Relaxed structures from a DFT study of Si2H6 adsorbed on Ni-terminated δ-Ni2Si(100) (axes b < a < c) precovered with 2.9 CH2CHCH2 per nm²

They can include metastable forms and reference structures, such as a clean host or a free molecule. Learned potentials proposed many of the starting structures, and made any amorphous part.

A slab (C9H21Ni48Si26), relaxed in rev-vdW-DF2 with the first 32 atoms held:
104
Lattice="10.2355 0 0 -0.551 10.2207 0 0 0 27.5" pbc="T T F"
Ni 0.311 1.679 6
Ni 7.85 4.234 6
Ni 5.154 6.789 6
Ni 2.457 9.344 6
Ni 4.737 0.949 6.646
Ni 2.041 3.504 6.646
Ni 9.58 6.059 6.646
Ni 6.883 8.614 6.646
Si 9.008 0.055 6.872
Si 6.311 2.61 6.872
Si 3.615 5.165 6.872
Si 0.918 7.72 6.872
Si 2.542 1.332 7.232
Si -0.155 3.887 7.232
Si 7.384 6.443 7.232
Si 4.687 8.998 7.232
Ni 8.507 2.226 7.459
Ni 5.81 4.782 7.459
Ni 3.114 7.337 7.459
Ni 0.417 9.892 7.459
Ni 6.777 0.401 8.104
Ni 4.081 2.956 8.104
Ni 1.384 5.511 8.104
Ni 8.923 8.067 8.104
Ni 0.762 2.154 8.508
Ni 8.3 4.709 8.508
Ni 5.604 7.264 8.508
Ni 2.907 9.819 8.508
Ni 9.268 0.329 9.154
Ni 6.571 2.884 9.154
Ni 3.874 5.439 9.154
Ni 1.178 7.994 9.154
Si 5.003 1.223 9.326
Si 2.303 3.781 9.312
Si 9.815 6.324 9.278
Si 7.135 8.876 9.329
Si 8.763 2.478 9.744
Si 3.372 7.603 9.723
Si 0.674 10.159 9.748
Si 6.029 5.027 9.807
Ni 2.795 1.602 9.893
Ni 0.093 4.143 9.902
Ni 4.94 9.264 9.937
Ni 7.593 6.681 9.972
Ni 9.355 8.56 10.529
Ni 7.246 0.882 10.602
Ni 4.485 3.415 10.633
Ni 1.873 5.968 10.578
Ni 7.871 4.187 11.047
Ni 2.481 9.33 11.027
Ni 0.325 1.657 11.062
Ni 5.08 6.82 11.093
Ni 2.008 3.498 11.548
Ni 9.518 6.02 11.493
Ni 4.704 0.931 11.559
Ni 6.847 8.576 11.576
Si 0.883 7.67 11.832
Si 6.264 2.534 12.028
Si 8.433 10.211 12.002
Si 2.513 1.32 12.18
Si -0.18 3.882 12.213
Si 3.522 5.132 12.156
Ni 5.754 4.718 12.295
Si 4.688 8.991 12.266
Si 7.38 6.446 12.36
Ni 8.528 2.187 12.495
Ni 0.443 9.865 12.474
Ni 3.078 7.367 12.626
Ni 1.304 5.536 12.947
Ni 8.963 8.076 12.866
Ni 6.778 0.384 12.985
Ni 3.974 2.894 13.126
H 6.214 4.705 14.047
H 0.887 10.069 13.964
C 6.882 5.624 14.096
H 3.21 8.007 14.057
H 7.852 5.219 14.434
H 8.839 7.773 14.383
C 8.811 1.992 14.49
H 0.926 5.518 14.46
Si 0.101 8.672 14.528
C 3.106 1.655 14.607
Si 1.82 7.055 14.565
H 3.334 0.589 14.677
H 9.627 1.28 14.661
C 7.472 1.523 14.757
H 2.054 1.916 14.759
H 5.315 7.009 14.764
H 6.75 2.328 14.915
H 9.031 2.995 14.874
C 7.035 0.196 14.975
C 3.856 3.94 15.042
H 2.83 4.307 14.993
C 4.093 2.566 15.099
C 6.285 6.587 15.053
H 7.212 9.619 15.137
H 5.053 2.178 15.436
H 4.604 4.65 15.394
H 6.062 0.042 15.454
H -0.302 9.316 15.826
H 2.431 6.714 15.895
C 6.861 6.973 16.199
H 7.827 6.573 16.518
H 6.381 7.697 16.86

A slab (C9H21Ni48Si26), relaxed in rev-vdW-DF2 with the first 32 atoms held:
104
Lattice="10.2355 0 0 -0.551 10.2207 0 0 0 27.5" pbc="T T F"
Ni 0.311 1.679 6
Ni 7.85 4.234 6
Ni 5.154 6.789 6
Ni 2.457 9.344 6
Ni 4.737 0.949 6.646
Ni 2.041 3.504 6.646
Ni 9.58 6.059 6.646
Ni 6.883 8.614 6.646
Si 9.008 0.055 6.872
Si 6.311 2.61 6.872
Si 3.615 5.165 6.872
Si 0.918 7.72 6.872
Si 2.542 1.332 7.232
Si -0.155 3.887 7.232
Si 7.384 6.443 7.232
Si 4.687 8.998 7.232
Ni 8.507 2.226 7.459
Ni 5.81 4.782 7.459
Ni 3.114 7.337 7.459
Ni 0.417 9.892 7.459
Ni 6.777 0.401 8.104
Ni 4.081 2.956 8.104
Ni 1.384 5.511 8.104
Ni 8.923 8.067 8.104
Ni 0.762 2.154 8.508
Ni 8.3 4.709 8.508
Ni 5.604 7.264 8.508
Ni 2.907 9.819 8.508
Ni 9.268 0.329 9.154
Ni 6.571 2.884 9.154
Ni 3.874 5.439 9.154
Ni 1.178 7.994 9.154
Si 5.003 1.227 9.327
Si 2.302 3.781 9.311
Si 9.815 6.322 9.287
Si 7.135 8.875 9.315
Si 8.76 2.479 9.744
Si 3.369 7.604 9.72
Si 0.676 10.16 9.75
Si 6.034 5.022 9.809
Ni 2.796 1.603 9.894
Ni 0.089 4.14 9.91
Ni 4.941 9.268 9.927
Ni 7.592 6.679 9.974
Ni 9.36 8.552 10.519
Ni 7.235 0.896 10.611
Ni 4.492 3.411 10.635
Ni 1.867 5.965 10.569
Ni 2.492 9.334 11.024
Ni 0.323 1.658 11.065
Ni 7.87 4.166 11.079
Ni 5.085 6.83 11.069
Ni 2.006 3.491 11.545
Ni 9.511 6.013 11.507
Ni 4.714 0.94 11.561
Ni 6.851 8.591 11.556
Si 0.885 7.663 11.829
Si 8.445 10.216 11.974
Si 6.268 2.543 12.087
Si 3.517 5.13 12.131
Si 2.521 1.319 12.181
Si -0.183 3.874 12.227
Ni 5.747 4.735 12.287
Si 4.687 8.988 12.252
Si 7.381 6.468 12.359
Ni 8.533 2.164 12.529
Ni 0.457 9.859 12.463
Ni 3.084 7.363 12.616
Ni 1.314 5.526 12.935
Ni 8.968 8.09 12.853
Ni 6.775 0.369 12.996
Ni 3.976 2.896 13.131
H 5.824 5.09 14.04
H 0.904 10.046 13.959
C 6.654 5.865 14.096
H 3.251 7.955 14.063
H 0.931 5.51 14.445
H 8.857 7.759 14.364
C 8.836 1.756 14.501
H 6.151 6.768 14.482
Si 0.117 8.652 14.52
H 3.399 0.557 14.65
H 9.604 0.983 14.606
C 3.143 1.617 14.597
Si 1.831 7.035 14.558
H 8.173 4.404 14.659
C 7.482 1.356 14.807
H 2.085 1.846 14.765
H 9.15 2.711 14.937
C 6.983 0.045 14.979
H 6.812 2.192 15.023
H 2.775 4.247 15.012
C 7.693 5.327 15.001
C 4.102 2.552 15.101
C 3.812 3.915 15.068
H 7.129 9.432 15.099
H 5.078 2.198 15.431
H 4.533 4.646 15.436
H 5.457 10.138 15.457
H -0.283 9.291 15.822
H 2.429 6.692 15.893
C 8.1 5.901 16.141
H 7.649 6.826 16.51
H 8.894 5.46 16.746

A slab (C9H21Ni48Si26), relaxed in rev-vdW-DF2 with the first 32 atoms held:
104
Lattice="10.2355 0 0 -0.551 10.2207 0 0 0 27.5" pbc="T T F"
Ni 0.311 1.679 6
Ni 7.85 4.234 6
Ni 5.154 6.789 6
Ni 2.457 9.344 6
Ni 4.737 0.949 6.646
Ni 2.041 3.504 6.646
Ni 9.58 6.059 6.646
Ni 6.883 8.614 6.646
Si 9.008 0.055 6.872
Si 6.311 2.61 6.872
Si 3.615 5.165 6.872
Si 0.918 7.72 6.872
Si 2.542 1.332 7.232
Si -0.155 3.887 7.232
Si 7.384 6.443 7.232
Si 4.687 8.998 7.232
Ni 8.507 2.226 7.459
Ni 5.81 4.782 7.459
Ni 3.114 7.337 7.459
Ni 0.417 9.892 7.459
Ni 6.777 0.401 8.104
Ni 4.081 2.956 8.104
Ni 1.384 5.511 8.104
Ni 8.923 8.067 8.104
Ni 0.762 2.154 8.508
Ni 8.3 4.709 8.508
Ni 5.604 7.264 8.508
Ni 2.907 9.819 8.508
Ni 9.268 0.329 9.154
Ni 6.571 2.884 9.154
Ni 3.874 5.439 9.154
Ni 1.178 7.994 9.154
Si 5.004 1.222 9.325
Si 2.304 3.781 9.312
Si 9.814 6.323 9.268
Si 7.135 8.874 9.338
Si 8.761 2.479 9.744
Si 3.373 7.601 9.726
Si 0.674 10.16 9.749
Si 6.026 5.028 9.81
Ni 2.797 1.603 9.893
Ni 0.094 4.142 9.897
Ni 4.941 9.262 9.941
Ni 7.593 6.678 9.974
Ni 9.352 8.559 10.521
Ni 7.245 0.881 10.601
Ni 4.487 3.419 10.638
Ni 1.875 5.965 10.578
Ni 7.861 4.187 11.046
Ni 2.482 9.335 11.023
Ni 0.326 1.662 11.058
Ni 5.078 6.817 11.103
Ni 2.012 3.498 11.549
Ni 9.529 6.017 11.48
Ni 4.707 0.932 11.556
Ni 6.843 8.558 11.587
Si 0.881 7.672 11.822
Si 6.265 2.541 12.03
Si 8.425 10.207 11.993
Si 2.516 1.319 12.179
Si -0.18 3.878 12.206
Si 3.519 5.133 12.164
Ni 5.746 4.726 12.323
Si 4.687 8.991 12.273
Si 7.402 6.417 12.375
Ni 8.529 2.183 12.493
Ni 0.437 9.867 12.459
Ni 3.067 7.37 12.616
Ni 1.301 5.532 12.949
Ni 8.964 8.074 12.853
Ni 6.774 0.386 12.982
Ni 3.981 2.891 13.13
H 3.139 8.059 14.029
H 0.862 10.084 13.952
H 6.258 4.701 14.11
C 7.05 5.506 14.113
H 7.998 4.961 14.234
H 8.842 7.797 14.372
C 8.816 1.976 14.488
H 0.923 5.508 14.46
Si 0.096 8.684 14.518
C 3.068 1.651 14.59
Si 1.8 7.061 14.556
H 3.256 0.577 14.655
H 9.627 1.257 14.651
H 2.027 1.952 14.749
C 7.475 1.514 14.759
H 6.757 2.322 14.923
H 9.045 2.974 14.878
H 4.73 6.823 14.945
C 7.033 0.188 14.97
H 2.916 4.318 15.028
C 4.093 2.513 15.094
C 3.921 3.895 15.071
H 7.209 9.608 15.125
C 6.794 6.443 15.241
H 6.061 0.033 15.447
H 5.036 2.074 15.417
H 4.703 4.556 15.442
C 5.621 7.007 15.548
H -0.312 9.324 15.817
H 2.418 6.734 15.885
H 7.672 6.677 15.854
H 5.519 7.684 16.398

A slab (C9H21Ni48Si26), relaxed in rev-vdW-DF2 with the first 32 atoms held:
104
Lattice="10.2355 0 0 -0.551 10.2207 0 0 0 27.5" pbc="T T F"
Ni 0.311 1.679 6
Ni 7.85 4.234 6
Ni 5.154 6.789 6
Ni 2.457 9.344 6
Ni 4.737 0.949 6.646
Ni 2.041 3.504 6.646
Ni 9.58 6.059 6.646
Ni 6.883 8.614 6.646
Si 9.008 0.055 6.872
Si 6.311 2.61 6.872
Si 3.615 5.165 6.872
Si 0.918 7.72 6.872
Si 2.542 1.332 7.232
Si -0.155 3.887 7.232
Si 7.384 6.443 7.232
Si 4.687 8.998 7.232
Ni 8.507 2.226 7.459
Ni 5.81 4.782 7.459
Ni 3.114 7.337 7.459
Ni 0.417 9.892 7.459
Ni 6.777 0.401 8.104
Ni 4.081 2.956 8.104
Ni 1.384 5.511 8.104
Ni 8.923 8.067 8.104
Ni 0.762 2.154 8.508
Ni 8.3 4.709 8.508
Ni 5.604 7.264 8.508
Ni 2.907 9.819 8.508
Ni 9.268 0.329 9.154
Ni 6.571 2.884 9.154
Ni 3.874 5.439 9.154
Ni 1.178 7.994 9.154
Si 5.002 1.225 9.331
Si 2.301 3.783 9.315
Si 9.819 6.322 9.272
Si 7.137 8.873 9.316
Si 8.758 2.478 9.738
Si 3.368 7.605 9.724
Si 0.67 10.169 9.747
Si 6.033 5.027 9.806
Ni 2.793 1.603 9.9
Ni 0.091 4.141 9.91
Ni 4.94 9.265 9.925
Ni 7.602 6.676 9.962
Ni 9.363 8.563 10.53
Ni 7.24 0.871 10.606
Ni 4.483 3.413 10.624
Ni 1.87 5.973 10.576
Ni 7.883 4.182 11.047
Ni 2.469 9.342 11.029
Ni 0.283 1.665 11.088
Ni 5.087 6.83 11.08
Ni 9.531 6.026 11.486
Ni 4.714 0.93 11.571
Ni 1.991 3.5 11.552
Ni 6.871 8.559 11.556
Si 0.892 7.691 11.838
Si 6.263 2.538 12.032
Si 8.441 10.215 12.002
Si 3.521 5.132 12.141
Si 2.511 1.335 12.182
Si -0.202 3.881 12.233
Si 4.692 8.972 12.233
Ni 5.764 4.734 12.262
Si 7.406 6.447 12.357
Ni 0.447 9.898 12.525
Ni 8.467 2.181 12.55
Ni 3.09 7.364 12.619
Ni 1.301 5.548 12.94
Ni 8.989 8.077 12.871
Ni 6.778 0.326 12.988
Ni 3.972 2.919 13.103
H 6.222 4.69 14.016
H 3.246 7.996 14.048
H 0.97 10.086 13.991
C 6.912 5.593 14.076
H 7.877 5.157 14.387
H 8.875 7.78 14.394
H 0.919 5.543 14.455
Si 0.144 8.678 14.535
C 8.207 2.032 14.578
Si 1.843 7.052 14.563
H 3.681 0.656 14.731
C 3.349 1.695 14.683
C 7.831 0.648 14.787
H 5.388 6.991 14.818
H 8.115 10.165 14.849
H 2.283 1.847 14.878
H 9.227 2.28 14.902
H 7.472 2.79 14.876
C 6.548 0.102 14.986
C 3.793 4.061 14.959
H 2.721 4.262 14.973
C 4.241 2.742 15.069
C 6.356 6.539 15.073
H 4.443 4.896 15.217
H 5.71 0.723 15.296
H 5.281 2.54 15.331
H 5.941 9.277 15.29
H -0.254 9.306 15.842
H 2.459 6.702 15.887
C 6.967 6.875 16.217
H 7.932 6.443 16.496
H 6.523 7.585 16.916

A slab (C9H21Ni48Si26), relaxed in rev-vdW-DF2 with the first 32 atoms held:
104
Lattice="10.2355 0 0 -0.551 10.2207 0 0 0 27.5" pbc="T T F"
Ni 0.311 1.679 6
Ni 7.85 4.234 6
Ni 5.154 6.789 6
Ni 2.457 9.344 6
Ni 4.737 0.949 6.646
Ni 2.041 3.504 6.646
Ni 9.58 6.059 6.646
Ni 6.883 8.614 6.646
Si 9.008 0.055 6.872
Si 6.311 2.61 6.872
Si 3.615 5.165 6.872
Si 0.918 7.72 6.872
Si 2.542 1.332 7.232
Si -0.155 3.887 7.232
Si 7.384 6.443 7.232
Si 4.687 8.998 7.232
Ni 8.507 2.226 7.459
Ni 5.81 4.782 7.459
Ni 3.114 7.337 7.459
Ni 0.417 9.892 7.459
Ni 6.777 0.401 8.104
Ni 4.081 2.956 8.104
Ni 1.384 5.511 8.104
Ni 8.923 8.067 8.104
Ni 0.762 2.154 8.508
Ni 8.3 4.709 8.508
Ni 5.604 7.264 8.508
Ni 2.907 9.819 8.508
Ni 9.268 0.329 9.154
Ni 6.571 2.884 9.154
Ni 3.874 5.439 9.154
Ni 1.178 7.994 9.154
Si 4.988 1.209 9.236
Si 2.298 3.777 9.316
Si 9.836 6.332 9.328
Si 7.138 8.884 9.316
Si 8.75 2.484 9.776
Si 6.044 5.039 9.784
Si 3.348 7.588 9.754
Si 0.657 10.141 9.754
Ni 2.77 1.579 9.885
Ni 0.097 4.15 9.92
Ni 7.628 6.709 9.928
Ni 4.92 9.235 9.904
Ni 7.186 0.839 10.517
Ni 4.493 3.38 10.557
Ni 1.858 5.965 10.618
Ni 9.36 8.563 10.613
Ni 7.914 4.314 11.043
Ni 0.348 1.666 11.056
Ni 5.118 6.826 11.085
Ni 2.409 9.296 11.111
Ni 4.691 0.896 11.421
Ni 2.036 3.455 11.546
Ni 6.842 8.611 11.548
Ni 9.591 6.067 11.563
Si 6.271 2.572 11.977
Si 0.878 7.686 12.034
Si 8.905 0.03 12.065
Si 3.588 5.051 12.091
Si 2.518 1.279 12.183
Ni 8.487 2.234 12.21
Si -0.145 3.884 12.244
Ni 5.813 4.768 12.242
Si 4.633 8.972 12.212
Si 7.381 6.457 12.253
Ni 3.07 7.271 12.55
Ni 0.35 9.88 12.536
Ni 6.649 0.459 12.899
Ni 4.132 2.802 12.954
Ni 1.372 5.448 13.003
Ni 8.867 8.077 13.001
C 2.837 7.134 14.572
C 0.062 9.951 14.551
H -0.023 0.607 14.722
H 3.991 0.664 14.726
C 6.128 1.004 14.756
C 4.748 1.457 14.773
C 2.378 5.78 14.82
H 3.887 7.305 14.843
H 3.179 5.04 14.907
H 2.182 7.956 14.877
C 9.71 8.662 14.858
H 1.082 10.084 14.935
C 4.3 2.768 14.983
C 1.063 5.308 15.007
C 8.343 8.346 14.958
H 7.595 9.14 15.004
H 6.851 1.752 15.109
H 0.182 7.873 15.122
H 0.233 5.976 15.243
H 6.252 0.034 15.262
H 3.263 2.909 15.304
H 5.018 3.523 15.312
H 0.934 4.278 15.349
H 8.061 7.394 15.411
H 5.809 5.842 15.542
Si 5.871 5.961 17.035
H 4.772 8.961 16.974
H 7.297 6.173 17.426
H 5.406 4.674 17.634
H 3.095 7.382 17.741
Si 4.543 7.738 17.803
H 4.899 8.054 19.219

A slab (C9H21Ni48Si26), relaxed in rev-vdW-DF2 with the first 32 atoms held:
104
Lattice="10.2355 0 0 -0.551 10.2207 0 0 0 27.5" pbc="T T F"
Ni 0.311 1.679 6
Ni 7.85 4.234 6
Ni 5.154 6.789 6
Ni 2.457 9.344 6
Ni 4.737 0.949 6.646
Ni 2.041 3.504 6.646
Ni 9.58 6.059 6.646
Ni 6.883 8.614 6.646
Si 9.008 0.055 6.872
Si 6.311 2.61 6.872
Si 3.615 5.165 6.872
Si 0.918 7.72 6.872
Si 2.542 1.332 7.232
Si -0.155 3.887 7.232
Si 7.384 6.443 7.232
Si 4.687 8.998 7.232
Ni 8.507 2.226 7.459
Ni 5.81 4.782 7.459
Ni 3.114 7.337 7.459
Ni 0.417 9.892 7.459
Ni 6.777 0.401 8.104
Ni 4.081 2.956 8.104
Ni 1.384 5.511 8.104
Ni 8.923 8.067 8.104
Ni 0.762 2.154 8.508
Ni 8.3 4.709 8.508
Ni 5.604 7.264 8.508
Ni 2.907 9.819 8.508
Ni 9.268 0.329 9.154
Ni 6.571 2.884 9.154
Ni 3.874 5.439 9.154
Ni 1.178 7.994 9.154
Si 4.987 1.21 9.239
Si 2.299 3.777 9.318
Si 9.836 6.332 9.33
Si 7.137 8.885 9.316
Si 8.752 2.483 9.776
Si 6.044 5.04 9.784
Si 3.348 7.59 9.751
Si 0.657 10.14 9.754
Ni 2.77 1.579 9.888
Ni 0.099 4.151 9.922
Ni 7.628 6.709 9.928
Ni 4.92 9.236 9.908
Ni 7.186 0.838 10.519
Ni 4.494 3.381 10.558
Ni 1.862 5.971 10.623
Ni 9.36 8.563 10.617
Ni 7.918 4.315 11.041
Ni 0.35 1.663 11.06
Ni 5.112 6.828 11.088
Ni 2.406 9.295 11.116
Ni 4.689 0.898 11.425
Ni 2.04 3.455 11.548
Ni 6.841 8.612 11.548
Ni 9.593 6.069 11.564
Si 6.272 2.572 11.975
Si 0.878 7.686 12.043
Si 8.905 0.03 12.068
Si 3.589 5.055 12.095
Si 2.519 1.281 12.191
Ni 8.488 2.235 12.209
Si -0.143 3.883 12.246
Ni 5.816 4.769 12.235
Si 4.63 8.973 12.215
Si 7.382 6.458 12.251
Ni 0.347 9.878 12.548
Ni 3.069 7.274 12.571
Ni 6.647 0.458 12.904
Ni 4.141 2.81 12.961
Ni 1.373 5.446 13.004
Ni 8.863 8.074 13.008
C 2.829 7.14 14.598
C 0.028 9.917 14.562
H 10.18 0.576 14.73
H 3.976 0.716 14.753
C 6.124 0.982 14.768
C 4.76 1.483 14.79
C 2.376 5.783 14.83
H 3.181 5.049 14.916
H 3.871 7.318 14.894
H 2.16 7.955 14.893
C 9.672 8.63 14.877
H 1.048 10.049 14.947
C 4.354 2.809 14.993
C 1.063 5.296 15.005
C 8.303 8.319 14.966
H 7.558 9.115 14.998
H 6.872 1.703 15.129
H 0.226 5.956 15.244
H 0.141 7.843 15.153
H 6.215 0.005 15.268
H 3.324 2.98 15.321
H 5.095 3.549 15.311
H 0.942 4.263 15.34
H 8.006 7.368 15.415
H 9.081 1.146 17.164
H 1.146 1.376 17.897
H -0.28 8.097 18.217
Si 9.997 1.022 18.339
Si 9.392 9.065 19.205
H 9.567 2.003 19.379
H 7.986 8.667 19.513
H -0.039 8.988 20.46

A slab (C9H21Ni48Si26), relaxed in rev-vdW-DF2 with the first 32 atoms held:
104
Lattice="10.2355 0 0 -0.551 10.2207 0 0 0 27.5" pbc="T T F"
Ni 0.311 1.679 6
Ni 7.85 4.234 6
Ni 5.154 6.789 6
Ni 2.457 9.344 6
Ni 4.737 0.949 6.646
Ni 2.041 3.504 6.646
Ni 9.58 6.059 6.646
Ni 6.883 8.614 6.646
Si 9.008 0.055 6.872
Si 6.311 2.61 6.872
Si 3.615 5.165 6.872
Si 0.918 7.72 6.872
Si 2.542 1.332 7.232
Si -0.155 3.887 7.232
Si 7.384 6.443 7.232
Si 4.687 8.998 7.232
Ni 8.507 2.226 7.459
Ni 5.81 4.782 7.459
Ni 3.114 7.337 7.459
Ni 0.417 9.892 7.459
Ni 6.777 0.401 8.104
Ni 4.081 2.956 8.104
Ni 1.384 5.511 8.104
Ni 8.923 8.067 8.104
Ni 0.762 2.154 8.508
Ni 8.3 4.709 8.508
Ni 5.604 7.264 8.508
Ni 2.907 9.819 8.508
Ni 9.268 0.329 9.154
Ni 6.571 2.884 9.154
Ni 3.874 5.439 9.154
Ni 1.178 7.994 9.154
Si 4.987 1.21 9.24
Si 2.299 3.777 9.319
Si 9.836 6.332 9.33
Si 7.137 8.884 9.317
Si 8.752 2.484 9.776
Si 6.044 5.039 9.784
Si 3.347 7.59 9.752
Si 0.656 10.139 9.754
Ni 2.769 1.578 9.889
Ni 0.1 4.151 9.923
Ni 7.628 6.709 9.927
Ni 4.919 9.236 9.908
Ni 7.186 0.839 10.518
Ni 4.493 3.379 10.559
Ni 1.861 5.971 10.624
Ni 9.359 8.561 10.616
Ni 7.918 4.315 11.041
Ni 0.351 1.663 11.059
Ni 5.113 6.828 11.087
Ni 2.405 9.296 11.116
Ni 4.689 0.897 11.426
Ni 2.04 3.455 11.549
Ni 6.841 8.611 11.548
Ni 9.593 6.067 11.565
Si 6.273 2.571 11.977
Si 0.878 7.686 12.043
Si 8.905 0.03 12.064
Si 3.589 5.057 12.092
Si 2.518 1.281 12.192
Ni 8.49 2.236 12.208
Si -0.142 3.884 12.247
Ni 5.815 4.769 12.234
Si 4.631 8.973 12.215
Si 7.381 6.457 12.251
Ni 0.345 9.876 12.545
Ni 3.07 7.276 12.569
Ni 6.645 0.457 12.903
Ni 4.143 2.808 12.962
Ni 1.377 5.447 13.008
Ni 8.862 8.072 13.007
C 2.84 7.142 14.596
C 0.016 9.903 14.559
H 10.164 0.558 14.731
H 3.96 0.726 14.756
C 6.111 0.985 14.764
C 4.748 1.488 14.785
C 2.398 5.781 14.827
H 3.209 5.054 14.905
H 3.883 7.324 14.886
H 2.167 7.951 14.896
C 9.666 8.615 14.876
H 1.037 10.039 14.941
C 4.348 2.816 14.992
C 1.09 5.286 15.014
C 8.299 8.298 14.966
H 7.552 9.093 15.003
H 6.858 1.705 15.127
H 0.139 7.828 15.145
H 6.198 0.008 15.266
H 3.319 2.994 15.32
H 5.093 3.554 15.306
H 0.978 4.249 15.343
H 0.252 5.939 15.264
H 8.006 7.347 15.417
H 4.279 5.232 17.443
H 3.173 1.766 18.143
H 5.585 1.952 18.341
Si 4.106 4.737 18.843
Si 4.282 2.399 18.92
H 2.766 5.176 19.336
H 5.16 5.366 19.695
H 4.199 1.927 20.335

A slab (C9H15Ni48Si24), relaxed in rev-vdW-DF2 with the first 32 atoms held:
96
Lattice="10.2355 0 0 -0.551 10.2207 0 0 0 27.5" pbc="T T F"
Ni 0.311 1.679 6
Ni 7.85 4.234 6
Ni 5.154 6.789 6
Ni 2.457 9.344 6
Ni 4.737 0.949 6.646
Ni 2.041 3.504 6.646
Ni 9.58 6.059 6.646
Ni 6.883 8.614 6.646
Si 9.008 0.055 6.872
Si 6.311 2.61 6.872
Si 3.615 5.165 6.872
Si 0.918 7.72 6.872
Si 2.542 1.332 7.232
Si -0.155 3.887 7.232
Si 7.384 6.443 7.232
Si 4.687 8.998 7.232
Ni 8.507 2.226 7.459
Ni 5.81 4.782 7.459
Ni 3.114 7.337 7.459
Ni 0.417 9.892 7.459
Ni 6.777 0.401 8.104
Ni 4.081 2.956 8.104
Ni 1.384 5.511 8.104
Ni 8.923 8.067 8.104
Ni 0.762 2.154 8.508
Ni 8.3 4.709 8.508
Ni 5.604 7.264 8.508
Ni 2.907 9.819 8.508
Ni 9.268 0.329 9.154
Ni 6.571 2.884 9.154
Ni 3.874 5.439 9.154
Ni 1.178 7.994 9.154
Si 4.996 1.214 9.312
Si 2.284 3.776 9.287
Si 9.823 6.328 9.309
Si 7.152 8.869 9.324
Si 8.734 2.497 9.749
Si 6.045 5.027 9.755
Si 3.377 7.594 9.77
Si 0.65 10.147 9.782
Ni 2.781 1.584 9.889
Ni 0.07 4.14 9.92
Ni 4.954 9.258 9.913
Ni 7.618 6.678 9.962
Ni 1.781 5.99 10.488
Ni 7.255 0.849 10.606
Ni 4.491 3.401 10.579
Ni 9.369 8.49 10.557
Ni 2.54 9.405 11.031
Ni 0.246 1.745 11.076
Ni 7.798 4.236 11.113
Ni 5.237 6.767 11.1
Ni 4.762 0.93 11.549
Ni 2.001 3.467 11.499
Ni 9.523 6.052 11.548
Ni 6.926 8.56 11.564
Si 8.998 0.021 12.027
Si 6.274 2.557 11.982
Si 3.531 5.137 11.956
Si 0.891 7.663 12.103
Si 2.556 1.33 12.197
Si 10.018 3.895 12.243
Ni 3.112 7.336 12.21
Si 4.736 8.967 12.233
Ni 0.459 9.912 12.194
Si 7.346 6.373 12.379
Ni 5.685 4.679 12.475
Ni 8.446 2.209 12.564
Ni 1.364 5.479 12.789
Ni 9.031 8.157 12.947
Ni 6.789 0.334 12.988
Ni 3.968 2.925 12.996
C 7.535 6.461 14.388
C 5.049 4.47 14.499
C 8.102 2.162 14.584
H 4.458 5.385 14.628
H 8.042 5.519 14.655
C 7.763 0.777 14.816
H 7.336 2.907 14.82
H 2.315 3.783 14.786
H 6.083 4.56 14.848
H 6.517 6.494 14.795
C 8.291 7.672 14.771
H 8.634 0.124 14.927
H 9.102 2.448 14.933
C 3.045 2.971 14.855
C 4.421 3.24 14.921
H 0.063 6.861 14.865
C 9.678 7.762 14.88
C 6.489 0.187 14.975
H 7.687 8.514 15.107
H 5.605 0.783 15.201
H 2.664 2.027 15.25
H 5.081 2.456 15.297
H -0.099 8.646 15.329
H 5.881 9.376 15.331
